DFT results

r2SCAN gives a Ga atom (bonded to 4 O; 3.95 Å from the defect) at interstitial H (charge -1; as a hydroxyl; nearest metals Zn at 2.5 Å, Zn at 2.5 Å, Zn at 3.2 Å, Ga at 3.6 Å and In at 3.6 Å) in amorphous InGaZnO4 with a low mass density of 4.75 g cm⁻³ (remark: such values missed their lab check; a learned potential made the glass; metals trap two of the electrons, and in HSE06 such forms are almost never as stable as charge +1) a ⁷¹Ga C_Q of 28.7 MHz and a quadrupole asymmetry parameter η of 0.88.